Simulation summary

We ran ωB97M-V/SMD//B3LYP-D4 on transition state 2 of the aqueous-phase Ga(OH)2(H2O)-PH2 + H3PO4 reaction (Ga–P scission, cluster model of GaP) (3 further explicit waters, etchant at 1 mol/L, a path on which the metal first binds the new group; at this point: H transfer) and found that its Wiberg bond index of the Ga–P bond to the leaving group is 0.77, its partial charge on the central Ga from IAO population analysis is 1.13 e and its IAO partial charge of the leaving phosphorus atom is 0.03 e.
When the intermediate in the aqueous oxidation of the Ga-P bond of Ga(OH)2(H2O)-PH2 (a cluster model of GaP) by HO2⁻ (3 further explicit waters, etchant at 1 mol/L, multistep oxidation; at this point: with the bond whole and no new group other than water on the metal after the oxidant has split) is calculated with ωB97M-V/SMD//B3LYP-D4, the Wiberg bond index of the Ga–P bond to the leaving group is 0.72, the partial charge on the central Ga from IAO population analysis is 1.12 e and the IAO partial charge of the leaving phosphorus atom is 0.89 e.